First-principles data

Na₄Pd(PO₄)₂ (space group C2/m, No. 12) by r²SCAN -> average atomic basin volume of sodium from Bader analysis 8.5 Å³, average atomic basin volume of palladium from Bader analysis 20.5 Å³, average atomic basin volume of phosphorus from Bader analysis 2.9 Å³, average atomic basin volume of oxygen from Bader analysis 16.6 Å³
C₁₆H₁₅ClN₂O₂S (space group P-1, No. 2) by r²SCAN+rVV10 -> average atomic basin volume of carbon from Bader analysis 9.8 Å³, average atomic basin volume of hydrogen from Bader analysis 5.7 Å³, average atomic basin volume of oxygen from Bader analysis 18.2 Å³, average atomic basin volume of nitrogen from Bader analysis 14.3 Å³, average atomic basin volume of sulfur from Bader analysis 22.7 Å³, average atomic basin volume of chlorine from Bader analysis 29.3 Å³